Computed values

BaIn₂MgZn (I4̄m2) was studied in r²SCAN, where its mean Bader charge on barium atoms equals 1.22 e, its mean Bader charge on magnesium atoms equals 1.35 e, its mean Bader charge on zinc atoms equals -0.34 e and its mean Bader charge on indium atoms equals -1.12 e. Within r²SCAN, MgHf2Sn (P4/mmm) is found to have a cell volume per atom of 21 Å^3/atom. Cl₉Cs₂Sb₂Tl (P3̄m1) was studied in r2SCAN+rVV10, where its electron band mass equals 0.73 m_0. Y2AgGe2 (P4/mbm) was studied in r²SCAN, where its Y 4d partial density of states at the Fermi level per eV per Y atom equals 0.76, its Ag 4d partial density of states at the Fermi level per eV per Ag atom equals 0.095, its Ge 4s partial density of states at the Fermi level per eV per Ge atom equals 0.013 and its Ge 4p partial density of states at the Fermi level per eV per Ge atom equals 0.24. CuIrPdSn (F4̄3m) was studied in r²SCAN, where its NN Ir–Cu separation equals 2.70 angstrom, its NN Ir–Sn separation equals 2.70 angstrom and its NN Pd–Cu separation equals 2.70 angstrom. Within r2SCAN+rVV10, Cs2RbUBr8 (P2/m) is found to have an electron mass parallel to the b-axis of 19 m_0, a me* at 2° from the ab-plane normal of 20 m_0 and an effective electron mass at 2° to the a direction of 25 m_0. Within r²SCAN, Fe₄GaIr₂Si (P4̄m2) is found to have a Fe 3d partial density of states at the Fermi level per eV per Fe atom of 0.60, an Ir 5d partial density of states at the Fermi level per eV per Ir atom of 0.47, a Ga 4s partial density of states at the Fermi level per eV per Ga atom of 0.020, a Ga 4p partial density of states at the Fermi level per eV per Ga atom of 0.17 and a Si 3p partial density of states at the Fermi level per eV per Si atom of 0.18. S₃ScY (Pnma) was studied in r²SCAN, where its shear modulus μ equals 38.8 GPa, its E equals 100 GPa, its negative ratio of transverse to axial strain equals 0.29, its theoretical density equals 3.59 g/cm³, its B equals 78.6 GPa and its A^U equals 0.59. Experimentally, S3ScY (orthorhombic, Pna21) has a density of 3.63 g/cm³ (single crystal, X-ray density). AgO₆TeV (P3̄1c) was studied in r2SCAN+SOC, where its spin-splitting energy ΔE (VB) equals 0.00 meV, its spin-splitting parameter α of the valence band equals 0.00 eV Å, its conduction-electron spin splitting equals 0.00 meV and its CB spin-splitting coefficient α equals 0.00 eV Å. Ba₂Pd (I4₁/amd) was studied in r²SCAN, where its Pd quadrupolar coupling constant CQ (absolute value) equals 7.69 MHz and its maximum palladium nuclear quadrupole resonance (NQR) frequency equals 2.31 MHz. AlCaInLa (F4̄3m) was studied in r²SCAN, where its average atomic basin volume of calcium from Bader analysis equals 15.3 Å³, its average atomic basin volume of lanthanum from Bader analysis equals 26.3 Å³, its average atomic basin volume of indium from Bader analysis equals 37.0 Å³ and its average atomic basin volume of aluminum from Bader analysis equals 34.7 Å³. Within r2SCAN+rVV10, Ba3Sc2Sb4 (C2/m) is found to have an average atomic basin volume of barium from Bader analysis of 30.8 Å³, an average atomic basin volume of scandium from Bader analysis of 14.3 Å³ and an average atomic basin volume of antimony from Bader analysis of 53.5 Å³. Within r²SCAN, C5A3 (pentacalcium trialuminate) is found to have a C44 of 56.6 GPa, a C55 of 24.9 GPa and a C66 of 47.3 GPa. W2MoTe4Se2 (P3m1) was studied in HSE, where its calculated band-gap energy equals 0.7 eV. Cl₅RbTl₄ (Immm) was studied in r2SCAN+rVV10, where its centroid of the occupied Cl 3p PDOS (E_VBM = 0) equals -2.09 eV. Within r²SCAN, BiFMgO₂ (P4mm) is found to have a Mg quadrupolar coupling constant CQ (absolute value) of 4.59 MHz, a maximum magnesium nuclear quadrupole resonance (NQR) frequency of 1.38 MHz, a Vzz(O) of 5.98 ×10²¹ V/m², an EFG asymmetry (O) of 0.99, an O quadrupolar coupling constant CQ (absolute value) of 3.70 MHz and a maximum oxygen nuclear quadrupole resonance (NQR) frequency of 0.981 MHz. Within HSE, LaNa₃Np₂Te₆ (C2/m) is found to have a calculated lowest direct bandgap of 1.89 eV. Ni3PtO6 (R3) was studied in r2SCAN+U, where its C15 equals 6.7 GPa. Within r²SCAN, CoFe₆Ir (Cmmm) is found to have a color coordinate L* of 78, a CIELAB a* of 0.00, a CIE b* of 1 and a C*ab of 1. CSi₂Y₆ (P2₁/c) was studied in r²SCAN, where its C46 equals 0.3 GPa. Within r²SCAN, Ca5PtAg2 (Pbam) is found to have a DOS(EF) (with SOC) of 0.54 per eV per atom. MgMn₂Rh₃ (P4/mmm) was studied in r²SCAN, where its shear modulus μ equals 78.5 GPa, its E equals 202 GPa, its negative ratio of transverse to axial strain equals 0.29, its theoretical density equals 8.67 g/cm³, its B equals 156 GPa and its A^U equals 0.29. CoFeGe₂Mg₂ (Ibam) was studied in r²SCAN, where its cell volume per atom equals 16 Å^3/atom. Within r²SCAN, Rh₃Ti₂Y (P4/mmm) is found to have a reflectance (λ = 450 nm) of 46 %, a reflectance (λ = 550 nm) of 48 %, a reflectance (λ = 633 nm) of 50 % and a reflectance (λ = 650 nm) of 50 %.